{"compound": "TlSnBr3", "space_group": "Cmcm", "system": "Cl_Br defect (4-fold site), 1 in every 18 substituted", "method": "DFT-LDA", "substitution energy [eV]": -0.1}
{"compound": "TaCu2Zn3", "space_group": "P4/mmm", "system": "neutral Zn_Ta defect, pure-element reservoirs, 24-atom supercell", "method": "r²SCAN", "formation energy [eV]": 0.6}
{"compound": "LaCrOSe2", "space_group": "C2/m", "system": "(010) surface plane, 3.9 Å thick film", "method": "GGA-PBEsol", "work function [eV]": 4.6}
{"compound": "Li2MnF5", "space_group": "C2/c", "system": "neutral Va_F defect (next to 2 Li and 1 Mn), pure-element reservoirs, 32-atom supercell", "method": "GGA-PBEsol", "formation energy [eV]": 4.1}
{"compound": "CaPtAl2", "space_group": "R3m", "system": "(11-20) surface plane, 6.5 Å thick film", "method": "r²SCAN", "density of states within about 0.2 eV of the Fermi level [states/eV per atom]": 0.573}
{"compound": "rutile GeO2", "system": "H_O defect, 1 in every 16 substituted", "method": "optB86b-vdW", "remark": "doubtful: it includes the strain energy of another functional's geometry", "substitution energy [eV]": 4.9}
{"compound": "TaW6", "space_group": "R-3", "system": "(10-10) surface plane, 3.4 Å thick film", "method": "GGA-PBEsol", "density of states within about 0.2 eV of the Fermi level [states/eV per atom]": 1.177}
{"compound": "SrZn2AlSi", "space_group": "I4mm", "system": "(100) surface, 8.5 Å film", "method": "HSE", "work function [eV]": 3.5}
{"compound": "Ni3In", "space_group": "P63/mmc", "system": "vanadium-on-indium substitution, 25% V-doped", "method": "DFT-LDA", "net spin moment of the cell [μB]": 0.000, "largest spin moment on one atom [μB]": 0.000}
{"compound": "BiGaO3", "space_group": "Pcca", "system": "(001) surface, 14.9 Å film", "method": "vdW-DF", "remark": "doubtful: it includes the strain energy of another functional's geometry", "surface energy [J/m2]": 1.3}
{"compound": "NiCO5", "space_group": "P1", "system": "sheet, 1-layer-thick film", "method": "rVV10", "cleavage energy [J/m2]": 0.3}
{"compound": "Li2RaGeTe2Se2", "space_group": "Fmm2", "method": "r²SCAN", "hole mass (harmonic mean over directions) [m_e]": 0.793, "energy of mixing from Li2RaGeSe4 and Li2RaGeTe4 in the I-42m structure [meV/atom]": 14.53}
{"compound": "NbCu2", "space_group": "I4/mmm", "system": "(100) surface, 5.4 Å film", "method": "GGA-PBEsol", "work function [eV]": 4.4}
{"compound": "Ni6In2C", "space_group": "P4/mmm", "method": "r2SCAN+rVV10", "density of states within about 0.4 eV of the Fermi level [states/eV per atom]": 0.621}
{"compound": "In2Ga3Sb5", "space_group": "F222", "system": "Hg_Ga defect (site 2 of 2), 1 in every 9 substituted", "method": "r²SCAN", "lattice constant a [Å]": 6.320, "lattice constant b [Å]": 6.327, "lattice constant c [Å]": 31.62, "mean distance from the doped site to its 4 nearest neighbours [Å]": 2.780, "change in volume per atom [%]": 0.941}
{"compound": "Hf4Zr3TiO4", "space_group": "Cm", "method": "vdW-DF3-opt2", "remark": "doubtful: it includes the strain energy of another functional's geometry", "energy of mixing from HfTiO and HfZrO in the P2/m structure [meV/atom]": 10.30}
{"compound": "alpha-cristobalite SiO2", "space_group": "P41212", "system": "(001) surface plane, 5.3 Å thick film", "lab value": "SiO2 (amorphous): electron affinity = 0.9 eV (300 K, approximate)", "method": "r²SCAN", "electron affinity [eV]": 4.2}
{"compound": "bixbyite In2O3", "space_group": "Ia-3", "system": "Gd_In defect (site 2 of 2), 1 in every 16 substituted", "method": "HSE", "remark": "doubtful: it includes the strain energy of another functional's geometry", "substitution energy [eV]": -4.4}
{"compound": "Ca5PdAg4", "space_group": "P4/mmm", "system": "(101) surface plane, 3.5 Å thick film", "method": "PET-OMat-S (machine-learned potential)", "surface energy [J/m2]": 0.7}
{"compound": "BaNiO2", "space_group": "Cmcm", "system": "Au_Ni defect, 1 in every 8 substituted", "method": "r²SCAN", "lattice constant a [Å]": 5.756, "lattice constant b [Å]": 9.279, "lattice constant c [Å]": 4.808, "mean distance from the doped site to its 4 nearest neighbours [Å]": 2.266, "change in volume per atom [%]": 2.355}
{"compound": "AgAlSiSe4", "space_group": "I-4", "method": "r²SCAN", "bulk modulus [GPa]": 38}
{"compound": "Hg3Zn3Se2Te4", "space_group": "Pmm2", "system": "neutral Va_Hg defect (site 2 of 3), pure-element reservoirs, 24-atom supercell", "method": "r2SCAN+D3(BJ)-ATM", "formation energy [eV]": 1.1}
{"compound": "Ge5Te6", "space_group": "C2/m", "system": "neutral H_i defect, 33-atom simulation cell, Ge-rich chemical potentials", "method": "r2SCAN+rVV10", "remark": "doubtful: it includes the strain energy of another functional's geometry", "formation energy [eV]": 0.4}
{"compound": "L12 TiPt3", "method": "r²SCAN", "formation energy [eV/atom]": -0.9}